First-principles data

Tl3Rh2NpSe6 (C2/m, no. 12) was studied in r²SCAN, where its sizes of spin moments (with spin-orbit coupling, Np) equals 2.92 μB.
Within r2SCAN+U, Bi4Cu3V2O14 (P-1, no. 2) is found to have a sizes of spin moments (with spin-orbit coupling, Cu) of 0.68 μB.
Ta2Cr3Co (R-3m, no. 166) was studied in r²SCAN, where its sizes of spin moments (with spin-orbit coupling, Cr) equals 0.62 μB, its sizes of spin moments (with spin-orbit coupling, Co) equals 1.63 μB and its net spin moment (with spin-orbit coupling) equals 3.48 μB per formula unit.
Within r²SCAN, MnPd7As2Te2 (I4/mmm, no. 139) is found to have a sizes of spin moments (with spin-orbit coupling, Mn) of 4.23 μB and a net spin moment (with spin-orbit coupling) of 4.49 μB per formula unit.
BiNiPtO6 (P4_2nm, no. 102) was studied in r2SCAN+U, where its sizes of spin moments (with spin-orbit coupling, Ni) equals 1.68 μB and its sizes of spin moments (with spin-orbit coupling, Pt) equals 0.24 μB.
Na3Sc2TiTe6 (C2/m) was studied in r2SCAN+rVV10, where its sizes of spin moments (with spin-orbit coupling, Ti) equals 0.91 μB.
Within r²SCAN, Ra2Mn2OSe2F2 (I4/mmm) is found to have a sizes of spin moments (with spin-orbit coupling, Mn) of 4.06 μB.
Ba2CuUO6 (I4/mmm, no. 139) was studied in r2SCAN+U, where its sizes of spin moments (with spin-orbit coupling, Cu) equals 0.69 μB.
Within r²SCAN, Y2IrO6 (P4_2/mnm, no. 136) is found to have a sizes of spin moments (with spin-orbit coupling, Ir) of 1.07 μB and a sizes of spin moments (with spin-orbit coupling, O) of 0.15 μB.
V2CoIr2CuAl2 (P-4m2, no. 115) was studied in r²SCAN, where its sizes of spin moments (with spin-orbit coupling, V) equals 0.38 μB, its sizes of spin moments (with spin-orbit coupling, Co) equals 1.67 μB and its net spin moment (with spin-orbit coupling) equals 2.33 μB per formula unit.
Within r²SCAN, Hf5TiRu4 (P4/mmm, no. 123) is found to have a sizes of spin moments (with spin-orbit coupling, Ti) of 1.17 μB.
KPdNpTe3 (P2_1/m, no. 11) was studied in r2SCAN+rVV10, where its sizes of spin moments (with spin-orbit coupling, Np) equals 3.23 μB.
Within r²SCAN, UFe2Si2 (I4/mmm, no. 139) is found to have a sizes of spin moments (with spin-orbit coupling, U) of 2.09 μB, a sizes of spin moments (with spin-orbit coupling, Fe) of 2.50 μB and a net spin moment (with spin-orbit coupling) of 2.29 μB per formula unit.
Within r²SCAN, NiPtCu (Imm2, no. 44) is found to have a sizes of spin moments (with spin-orbit coupling, Ni) of 0.91 μB, a sizes of spin moments (with spin-orbit coupling, Pt) of 0.23 μB and a net spin moment (with spin-orbit coupling) of 1.10 μB per formula unit.
KPdPu2S4 (Cmcm, no. 63) was studied in r²SCAN, where its sizes of spin moments (with spin-orbit coupling, Pd) equals 0.18 μB, its sizes of spin moments (with spin-orbit coupling, Pu) equals 4.38 μB, its sizes of spin moments (with spin-orbit coupling, S) equals 0.09 μB and its net spin moment (with spin-orbit coupling) equals 8.97 μB per formula unit.
Rb6MnI8 (R-3, no. 148) was studied in r2SCAN+U+rVV10, where its sizes of spin moments (with spin-orbit coupling, Mn) equals 4.67 μB and its net spin moment (with spin-orbit coupling) equals 5.00 μB per formula unit.
Cu10Fe2Sb4S13 (I-42m) was studied in r²SCAN, where its sizes of spin moments (with spin-orbit coupling, Fe) equals 3.12 μB.
Eu2RhIrSn4 (Amm2, no. 38) was studied in r²SCAN, where its sizes of spin moments (with spin-orbit coupling, Eu) equals 6.74 μB and its net spin moment (with spin-orbit coupling) equals 13.73 μB per formula unit.
Within r2SCAN+U, FrRa2Ni2F9 (R3m, no. 160) is found to have a sizes of spin moments (with spin-orbit coupling, Ni) of 1.73 μB.
Hf4TiZn3 (P4/mmm, no. 123) was studied in r²SCAN, where its sizes of spin moments (with spin-orbit coupling, Ti) equals 1.21 μB.
Tl3Rh3NpS8 (R-3m, no. 166) was studied in r²SCAN, where its sizes of spin moments (with spin-orbit coupling, Np) equals 2.69 μB and its net spin moment (with spin-orbit coupling) equals 2.83 μB per formula unit.
Within r2SCAN+rVV10, AmICl (Pnma, no. 62) is found to have a sizes of spin moments (with spin-orbit coupling, Am) of 6.45 μB and a net spin moment (with spin-orbit coupling) of 6.87 μB per formula unit.
Within r2SCAN+U+rVV10, Rb2CrI6 (Fm-3m) is found to have a sizes of spin moments (with spin-orbit coupling, Cr) of 3.16 μB.
Within r2SCAN+rVV10, CsCdNpSe3 (Cmcm, no. 63) is found to have a sizes of spin moments (with spin-orbit coupling, Np) of 3.63 μB and a net spin moment (with spin-orbit coupling) of 3.88 μB per formula unit.
Within r2SCAN+rVV10, NpSe2S (P2_1/m, no. 11) is found to have a sizes of spin moments (with spin-orbit coupling, Np) of 2.84 μB.
Within r2SCAN+U, PbFeIn2O6 (R3, no. 146) is found to have a sizes of spin moments (with spin-orbit coupling, Fe) of 3.94 μB and a net spin moment (with spin-orbit coupling) of 4.10 μB per formula unit.
Within r²SCAN, Li4Mn3TaS8 (R-3m, no. 166) is found to have a sizes of spin moments (with spin-orbit coupling, Mn) of 4.09 μB and a net spin moment (with spin-orbit coupling) of 4.61 μB per formula unit.
Within r²SCAN, LaUO2(CN2) (Cm, no. 8) is found to have a sizes of spin moments (with spin-orbit coupling, U) of 2.02 μB.
Cr2Ni6Pt (C2/m, no. 12) was studied in r²SCAN, where its sizes of spin moments (with spin-orbit coupling, Cr) equals 2.52 μB.
V6CoIr (Pm-3, no. 200) was studied in r²SCAN, where its sizes of spin moments (with spin-orbit coupling, Co) equals 0.75 μB.
PbMgMnCl6 (P-31c, no. 163) was studied in r2SCAN+U+rVV10, where its sizes of spin moments (with spin-orbit coupling, Mn) equals 4.49 μB.
Rb2MoIBr5 (I4mm, no. 107) was studied in r2SCAN+U+rVV10, where its sizes of spin moments (with spin-orbit coupling, Mo) equals 1.59 μB.